Within PET-OMAD-S (machine-learned potential), MgTlAlTe4 [I-4] (on the lattice of MgInAlTe4) is found to have a G_VRH of 14.05 GPa, an E_Hill of 36.05 GPa, a C11 of 39.46 GPa, a C12 of 22.73 GPa, a C13 of 21.74 GPa and a C33 of 38.02 GPa.
Within MACE-MPA-0 (machine-learned potential), Co4FeSnZn2 [P4/mmm] is found to have a G_VRH of 59.85 GPa, an E_Hill of 161.0 GPa, a C11 of 288.4 GPa, a C12 of 74.30 GPa, a C13 of 160.3 GPa and a C33 of 195.4 GPa.